[r2SCAN+rVV10] SnNbS2 (space group P63/mmc): calculated band gap = 0.00 eV
[the study of doping limits (r2SCAN, against HSE06's band edges)] HfTeO5 (space group Cc, no. 9): p-type doping limit above the valence-band top = 1.48 eV, n-type doping limit below the conduction-band bottom = 0.52 eV
[DFT-HSE06] CdO (space group Pm-3m): net magnetic moment = 0.00 μB/atom
[DFT-r2SCAN] Mn4Ru3Ga2 (space group P-1, no. 2), (01-1)-oriented surface: work function = 3.81 eV
[RPBE] TaPd12Sn3 (space group P4/mmm, no. 123), (112)-oriented surface: surface energy = 1.18 J/m2
[DFT-PBEsol] Sc3TlB (space group Pm-3m, no. 221): shear modulus = 58 GPa, Young's modulus = 141 GPa
[DFT-r2SCAN] Ba2CuO4 (space group I4/mmm, no. 139): density = 6.44 g/cm³, energy above competing phases = 64 meV/atom, cohesive energy = 4.69 eV/atom, states at Fermi level = 0.34 per eV per atom
[DFT-r2SCAN] Mg4ThTi5O16 (space group Cm, no. 8), (10-1)-oriented surface: surface energy = 0.83 J/m2